DFT results

Calculations on Ru(dmbd)(CO)3 adsorbed on Ru(0001) precovered with 5.0 O per nm² (1.59 nm² cell, dmbd: 2,3-dimethylbutadiene) with rev-vdW-DF2 yield a Bader net charge Q$_{ads}$ of -1.06 e, a change in work function due to adsorption of -0.82 eV and an ω$_{max}$ of the adsorbate (harmonic) of 3122 cm^-1. Calculations on CCCHCO adsorbed on Mo(110) with rev-vdW-DF2 yield a Bader net charge Q$_{ads}$ of -2.15 e, a change in work function due to adsorption of one adsorbate per 1.12 nm² of -0.06 eV and an ω$_{max}$ of the adsorbate (harmonic) of 3046 cm^-1. Calculations on Zr(NEtMe)4 adsorbed on α-cristobalite SiO2(101) with 4.9 single silanols per nm² (not dissociated, surface concentration 0.61E14 cm-2) with r²SCAN+rVV10 (remark: at best metastable, as a reacted form is lower in r2SCAN+rVV10) yield a sum of the net atomic Bader charges over the adsorbate of 0.14 e and an adsorption-induced vacuum level shift of -0.57 eV.